{"compound": "Hf3TiN4", "space_group": "Pm-3m", "system": "+1% uniaxial strain along [111]", "method": "PBE", "electronic density of states near the Fermi level (within about 0.2 eV) [states/eV per atom]": 0.398, "strain energy per atom [meV/atom]": 0.927, "axial stress under uniaxial loading (tensile positive) [GPa]": 3.157}
{"compound": "Au2InN", "space_group": "P4/mmm, no. 123", "method": "PBEsol", "remark": "without LO-TO splitting", "highest optical phonon frequency at Γ [cm⁻¹]": 519}
{"compound": "SnMgGe2N4", "space_group": "Cm, no. 8", "system": "external pressure of 5 GPa", "method": "LDA", "electron band mass [m_0]": 0.53}
{"compound": "PbCo2V", "space_group": "Fm-3m, no. 225", "method": "PET-OMat-S (machine-learned potential)", "remark": "without LO-TO splitting", "highest optical phonon frequency at Γ [cm⁻¹]": 184}
{"compound": "Na2LiAlH6", "space_group": "Fm-3m", "method": "PBEsol", "computed minimum vertical band gap [eV]": 2.626}
{"compound": "TbZn2Ga", "space_group": "Fm-3m", "method": "MACE-MPA-0 (machine-learned potential)", "longitudinal sound velocity vl (polycrystalline) [km/s]": 2.775, "polycrystalline shear wave velocity [km/s]": 0.778, "Debye temperature from elastic wave velocities [K]": 100.2}
{"compound": "Mn3AgO2F6", "space_group": "P21/c, no. 14", "method": "PBE+U", "E_f [eV atom⁻¹]": -2.28}
{"compound": "Y2CoNi11P7", "space_group": "Pm", "method": "PBE", "E_f [eV atom⁻¹]": -0.79}